[r2SCAN] amorphous In-Ga-Zn-O (In:Ga:Zn = 2:1:1), O atom (bonded to 2 In and 1 Ga; 2.82 Å from the defect) at interstitial H (charge +1; as a hydroxyl; nearest metals In at 2.4 Å, In at 2.5 Å, Ga at 2.6 Å, In at 2.8 Å and In at 3.0 Å) (remark: not checked against measurements; a learned potential made the glass; without the cell's charged background, about 0.2 eV higher per unit of positive charge; with the core hole its sign may differ): initial-state contribution to the O 1s binding energy shift from the average over O atoms in the defect-free film = -0.02 eV, O 1s binding energy shift in the initial-state approximation, relative to the same atom without the defect = 0.06 eV
[HSE06 on r2SCAN geometries] amorphous In-Ga-Zn-O (In:Ga:Zn = 1:1:4), 48 Zn atoms, no defects, quench #1 (remark: such values missed their lab check; a learned potential made the glass): overall mean magnitude of the ⁶⁷Zn NMR quadrupolar coupling C_Q = 19.4 MHz, mean absolute ⁶⁷Zn C_Q of the 38 ZnO4 sites = 19.3 MHz, mean absolute ⁶⁷Zn C_Q of the 9 ZnO5 sites = 16.7 MHz
[PBE0-D3(BJ)] the gas-phase reaction Sn(OMe)2 → SnH(OMe) + HCHO: absolute value of the TS imaginary frequency = 171 cm^-1, interatomic distance between carbon and hydrogen in the transition state, for the bond that breaks = 2.569 Å, interatomic distance between tin and oxygen in the transition state, for the bond that breaks = 2.493 Å, transition-state Sn-H bond length (bond being formed) = 1.819 Å
[LAK on r2SCAN geometries] InGaZnO4 (R3m) with Sn on 6.25% of the In sites (7.7×10²⁰ cm⁻³), crystal with Ga and Zn in separate layers, periodic array of neutral dopants, at the undoped r2SCAN lattice, no spin-orbit coupling (remark: the same calculation in HSE06 missed its lab check): ε_F − ε_v = 2.865 eV, increase in the optical gap ΔE_g,opt = 0.896 eV, m*_e,opt = 0.399 m_0, unscreened free-carrier plasma energy = 1.63 eV
[r2SCAN with HSE06 band edges] cubic SrTiO3 in Pm-3m, interstitial Mo, in the growth that favours it most, with chemical potentials relative to the elements of 0 eV for Mo (remark: a lower state may be missing; not checked against measurements): formation energy at the VBM for charge state +5 = -6.78 eV, formation energy at the VBM for charge state +4 = -4.54 eV, formation energy at the VBM for charge state +3 = -1.99 eV, formation energy at the VBM for charge state +2 = 0.50 eV, formation energy at the VBM for charge state +1 = 3.19 eV
[r2SCAN] amorphous ternary oxide containing indium and zinc in a mole ratio of 2 to 1, In atom (bonded to 5 O; 3.61 Å from the defect) at interstitial H (charge +1; as a hydroxyl; nearest metals Zn at 2.7 Å, In at 2.7 Å, In at 2.9 Å, Zn at 3.0 Å and In at 3.2 Å) (remark: not checked against measurements; a learned potential made the glass; without the cell's charged background, about 0.2 eV higher per unit of positive charge; with the core hole its sign may differ): initial-state contribution to the In 1s binding energy shift from the average over In atoms in the defect-free film = -0.05 eV, In 1s binding energy shift in the initial-state approximation, relative to the same atom without the defect = -0.08 eV
[LDA] wurtzite Al0.75Sc0.25N with Hf on 6.25% of the cation sites and compensating vacancies on 2.08% of the cation sites, (0001) film at -1% biaxial strain, one quasi-random Al32Sc12Hf3N48 cell (remark: the same calculation in r2SCAN+rVV10 missed its lab check): ε_∞,⊥ = 5.37, optical dielectric constant along the c-axis = 5.73
[HSE06 on r2SCAN geometries] amorphous In-Ga-Zn-O (In:Ga:Zn = 5:1:6), O atom (bonded to 2 In and 2 Zn at 1.99 to 2.20 Å), no defects, quench #1 (remark: such values missed their lab check; a learned potential made the glass; the sign means little, as η is near 1): ¹⁷O quadrupole coupling constant (C_Q) = 2.39 MHz